Calculated properties

Ni27GaSi26 (space group Pm-3m) by r²SCAN -> magnetization M 0.00 μ_B/atom